Calculated properties

When tetragonal In2SnSiO6 [I4/m] is calculated with DFT-LDA, the density of states within about 0.2 eV of the Fermi level is 0.286 states/eV per atom.
We ran DFT-LDA on tetragonal ZrGeSb [P4/nmm] and found that its density of states within about 0.2 eV of the Fermi level is 0.345 states/eV per atom.
We ran GGA-PBEsol on rhombohedral CoMnS2 [R-3m] (+2% uniaxial strain along [0001]) and found that its density of states within about 0.2 eV of the Fermi level is 0.725 states/eV per atom, its mean Fermi velocity is 3.059 10⁵ m/s, its spin polarisation near the Fermi level is -48.76 %, its largest spin moment on one atom is 3.784 μB, its energy relative to the unstrained cell is 1.659 meV/atom and its uniaxial stress, positive in tension is 2.064 GPa.
We ran GGA-PBEsol on rhombohedral SnCdPSb [R3m] and found that its density of states within about 0.2 eV of the Fermi level is 0.375 states/eV per atom and its mean Fermi velocity is 4.226 10⁵ m/s.
When Ru3Pt [Pmm2] (+1.6% uniaxial strain along [010]) is calculated with PBE+SOC, the density of states within about 0.2 eV of the Fermi level is 1.104 states/eV per atom and the mean Fermi velocity is 3.752 10⁵ m/s.
When Si2P2O [I4/mmm] is calculated with GGA-PBE, the density of states within about 0.2 eV of the Fermi level is 0.207 states/eV per atom.
When orthorhombic RuSr2O2S2 [Imm2] (+1% biaxial strain in the (001) plane) is calculated with GGA-PBEsol (remark: doubtful: the average over energy may be far from the value at the Fermi level itself, and can even change the other way), the density of states within about 0.2 eV of the Fermi level is 0.492 states/eV per atom.
When fluorite-type LaH2 [Fm-3m] is calculated with DFT-LDA, the density of states within about 0.2 eV of the Fermi level is 0.333 states/eV per atom and the mean Fermi velocity is 4.898 10⁵ m/s.
We ran GGA-PBEsol on tetragonal YCaAsS [P4/mmm] and found that its density of states within about 0.2 eV of the Fermi level is 0.040 states/eV per atom, its shear modulus (Hill average) is 49.19 GPa, its Young's modulus (Hill average) is 120.1 GPa, its elastic constant C11 is 132.2 GPa, its elastic constant C12 is 63.02 GPa and its elastic constant C13 is 23.08 GPa.
We ran DFT-LDA on hexagonal ordered Pt2In0.5Ga0.5 [P-6m2] and found that its density of states within about 0.2 eV of the Fermi level is 0.289 states/eV per atom.
When orthorhombic ordered PtGe0.5Si0.5 [Pmn2_1] (at 10 GPa) is calculated with GGA-PBE, the density of states within about 0.2 eV of the Fermi level is 0.232 states/eV per atom.
When trigonal Pd2Al3 [P-3m1] (on the lattice of Al3Ni2) is calculated with r2SCAN meta-GGA, the density of states within about 0.2 eV of the Fermi level is 0.188 states/eV per atom.